{"compound": "zinc-blende AlP", "space_group": "F-43m", "system": "nickel interstitial defect (Ni_i)", "method": "DD-RSH-CAM", "remark": "a lower state may be missing; less sure for a partly filled d or f shell; this method missed its lab check", "transition level above valence band (+2/+1) [eV]": 0.71, "transition level below conduction band (+2/+1) [eV]": 1.78}